* Si(110):H (1 H per top Si), etch step (*Si)(*SiH)SiF2 + HF(g) + NH3(g) → (*Si)SiF3 + *SiH2 + NH3(g) (HF breaking the Si-Si chain bond, with NH3 as the proton's relay; once the site has reacted with 1 HF), 1.25 nm² cell: transition-state theory on HSE06-D3(BJ)//r²SCAN+rVV10 (remark: r2SCAN+rVV10 missed its lab check on barriers) log10 of the rate constant of crossing the barrier in s⁻¹ (from an intermediate, 25 °C) 1.2, log10 of the rate constant of crossing the barrier in s⁻¹ (from an intermediate, 250 °C) 6.4, log10 of the rate constant of crossing the barrier in s⁻¹ (from an intermediate, 600 °C) 9.3
* α-cristobalite SiO2(101) with 4.9 single silanols per nm², reaction O-AlEt2* → O-AlHEt* + CH2=CH2 (β-hydride elimination; following O-H* + AlEt3 → O-AlEt2* + C2H6; the grafted Al is bonded to one O and one OH of the surface), 1.63 nm² cell: transition-state theory on HSE06-D3(BJ)//r²SCAN+rVV10 (remark: not checked against measurements) decadic logarithm of the kinetic constant for passing over the barrier, k in s⁻¹, at 100 °C -12.9, decadic logarithm of the kinetic constant for passing over the barrier, k in s⁻¹, at 200 °C -7.4, decadic logarithm of the kinetic constant for passing over the barrier, k in s⁻¹, at 300 °C -3.7, decadic logarithm of the kinetic constant for passing over the barrier, k in s⁻¹, at 400 °C -1.2
* otherwise clean Si(001)-2×1, reaction SiH3* → SiH2* + H* (decomposition of an adsorbed fragment; the group's H moves to a surface Si atom that is three or more bonds from its site, and its Si atom bonds to a surface Si atom that is two bonds from its site) at the two atoms of one dimer (Ge-SiH3 and Ge-H), 2.36 nm² cell: transition-state theory on RPBE//r²SCAN+rVV10 (remark: r2SCAN+rVV10 missed its lab check on barriers; a bare dimer is flat rather than buckled in some state; a lower path may exist; a spin crossing wasn't calculated) decadic logarithm of the kinetic constant for passing over the barrier, k in s⁻¹, at 400 °C 5.1, decadic logarithm of the kinetic constant for passing over the barrier, k in s⁻¹, at 600 °C 6.8, decadic logarithm of the kinetic constant for passing over the barrier, k in s⁻¹, at 800 °C 7.9, decadic logarithm of the kinetic constant for passing over the barrier, k in s⁻¹, at 1000 °C 8.6